Computed values

BiSnAg4 (F-43m, no. 216) was studied in HISS, where its lowest optical phonon frequency at Γ (imaginary shown as negative) equals 15.88 cm⁻¹.